DFT results

HSE06 gives rhombohedral potassium niobium oxide a computed smallest direct gap of 4.617 eV.